DFT results

According to r²SCAN, orthorhombic HfFe6Si6 [Immm, #71] has a volume of 12.5 A^3/atom.
According to r²SCAN, triclinic MnGa3Nb11MoO36 [P1, #1] has an elastic shear modulus of 56 GPa and a modulus of elasticity of 142 GPa.
According to the study of adsorption in HSE06+D4 (starting from r2SCAN+rVV10's structures), the (001) surface of AgCuReCl6 [P21] (slab: large) has an adsorption energy E_ads of CO calculated using HSE06 with the D4 dispersion correction of -0.53 eV.
According to r²SCAN, tetragonal ZnGeN2(112) [P-4m2, #115] has an ionization energy of 5.93 eV.
According to HSE06 (on a learned potential's structures, which DFT didn't relax again where its forces were small, with any size correction from that potential's own relaxations, and in HSE06's lattice), monoclinic CuMg5O6 [C2/m, #12] has a HSE06 migration energy for vacancy-mediated O diffusion along the most favorable pathway of 1.91 eV.
According to r²SCAN, As at infinite dilution in B20 MnGe has an enthalpy of dissolution per As atom of -0.13 eV, an enthalpy of solution of As at saturation of 0.48 eV, a ΔV_rel(As) of 2.1 Å3 and an excess of the dissolution enthalpy at saturation over its element-referenced value of 0.61 eV.
At the r2SCANh level, Mg8Hg3TcTe12 [P1] shows a theoretical band gap Eg of 2.01 eV.
According to r²SCAN, LiZr7Zn8 [P4/mmm] has an elastic shear modulus of 41 GPa and a modulus of elasticity of 107 GPa.
At the r²SCAN level, cubic MgHf3N4 [Pm-3m, #221] (face: (5 1 1)) shows an area fraction of {511} facets in the Wulff shape of 0.0 %.
At the r2SCAN+rVV10 level, orthorhombic Sr2BiO4 [Pbam, #55] shows a net magnetic moment μ of 0.00 Bohr magnetons per atom.
At the r²SCAN level, trigonal Bi2Zn3B7N7 [P3, #143] shows a net magnetic moment μ of 0.00 Bohr magnetons per atom.
At the r²SCAN level, the (110) surface of BaSr(O2)2 [P4/mmm] (remark: perhaps lowered by a distortion) shows a surface energy σ of 0.47 J m-2.
At the r2SCAN+rVV10 level, Sr2BiI [I41/amd] shows a crystal density of 5.37 g cm⁻³, a ΔE vs. competing phases of -6 meV/atom and a cohesion energy of 3.45 eV/atom.
At the r2SCAN+rVV10 level, orthorhombic GeF2(010) [P2_12_12_1, #19] shows a surface energy σ of 0.23 J m-2.
At the r2SCAN+rVV10 level, trigonal HgGeTeO6 [P312, #149] shows a crystal density of 7.49 g cm⁻³, a ΔE vs. competing phases of -11 meV/atom and a cohesion energy of 3.95 eV/atom.
At the r²SCAN level, monoclinic CaYAgHgO4 [P2/m, #10] shows a formation energy per atom of -2.20 eV/atom.
At the GGA-PBEsol level, the (103) surface of Sc3C2 [Fddd] shows a surface energy σ of 1.27 J m-2.
According to HSE, tetragonal Cs2KSiF7 [P4/mbm, #127] has a theoretical band gap Eg of 7.65 eV.
According to r²SCAN, rhombohedral Hf4TlC2Bi3 [R-3m, #166] has an elastic shear modulus of 20 GPa and a modulus of elasticity of 55 GPa.
According to r2SCAN+rVV10, scheelite-type AgReO4(112) has an ionization energy of 7.27 eV.
According to r²SCAN, tetragonal Hf8Cu5Pb2(001) [I4/mmm, #139] has an adsorption energy of the undissociated H2 molecule with the r²SCAN meta-GGA of -0.33 eV.
According to HSE, monoclinic Sn2WO5 [C2/m, #12] has a formation energy per atom of -1.63 eV/atom.
At the r²SCAN level, hexagonal PdSn [P6_3/mmc, #194] shows a net magnetic moment μ of 0.00 Bohr magnetons per atom.
According to r²SCAN, orthorhombic ordered Mg0.2Zn0.8S [Pmn2_1, #31] has a theoretical band gap Eg of 2.78 eV.